BaSrFe2O6 (P4/mmm) | r2SCAN+U | Ba 5p orbital occupancy per atom 5.9 | barium 5p band centre (filled states only, Fermi level at zero) -10.10 eV | Fe 3d orbital occupancy per atom 5.6 | iron 3d band centre (filled states only, Fermi level at zero) -5.96 eV | O 2p orbital occupancy per atom 5.1 | oxygen 2p band centre (filled states only, Fermi level at zero) -2.36 eV
Fe3Ni4Ir (C2/m, monoclinic) | r²SCAN | Fe 3d orbital occupancy per atom 6.6 | iron 3d band centre (filled states only, Fermi level at zero) -3.15 eV | Ni 3d orbital occupancy per atom 8.8 | nickel 3d band centre (filled states only, Fermi level at zero) -2.31 eV | Ir 5d orbital occupancy per atom 8.1 | iridium 5d band centre (filled states only, Fermi level at zero) -3.43 eV
CeIrH3 (Cmcm, orthorhombic) | r²SCAN | Ce 5d orbital occupancy per atom 2.1 | cerium 5d band centre (filled states only, Fermi level at zero) -4.02 eV | Ce 4f orbital occupancy per atom 1.2 | cerium 4f band centre (filled states only, Fermi level at zero) -0.60 eV | Ir 5d orbital occupancy per atom 7.9 | iridium 5d band centre (filled states only, Fermi level at zero) -3.31 eV
Ba4ZnIn2 (I4/mmm, tetragonal) | r²SCAN | Ba 5p orbital occupancy per atom 6.0 | barium 5p band centre (filled states only, Fermi level at zero) -14.20 eV | Zn 3d orbital occupancy per atom 10 | zinc 3d band centre (filled states only, Fermi level at zero) -7.18 eV | In 5s orbital occupancy per atom 1.7 | indium 5s band centre (filled states only, Fermi level at zero) -4.93 eV